## metathesis reaction HfH2(CH3O)2 + SiH4 → HfH3(CH3O) + SiH3OCH3 in the gas phase
ωB97X-D3(BJ) results
ΔS of reaction at 1 bar and 298 K: 4.4 J/(mol K)
ΔZPE of reaction: 0.3 kJ/mol

## the intermediate in the aqueous cleavage of the Si-O bond of Si(CH2CH2CF3)(CH3)2-OSiH3 (a cluster model of a silylated oxide or low-k film) by HF, 3 further explicit waters, etchant at 1 mol/L, associative path; at this point: adduct
B3LYP-D4/C-PCM results
Si(central)–O(leaving) bond length: 1.826 Å
Si-F bond length (entering group): 1.970 Å
angle subtended at the central atom by the added group and the leaving group: 170 deg

## Hf0.5Zr0.5O2 + 3.12 at.% Sr (cation basis), orthorhombic Pbca, antipolar, with 1.56% of O sites empty to balance the dopant charge, Zr16Hf15SrO63 SQS supercell, one configuration, matched to the polar phase's (111) plane at -1% biaxial strain, own lowest-energy orientation
DFT-LDA results
remark: not checked against measurements
calculated energy band gap (counting any defect levels): 3.92 eV

## rhombohedral LaAlO3 (space group R-3c), interstitial Pd
r2SCAN with HSE06 band edges results
remark: a lower state may be missing; a further charge may be stable
highest stable defect charge state: 2 e
lowest thermodynamically stable charge state: 0.00 e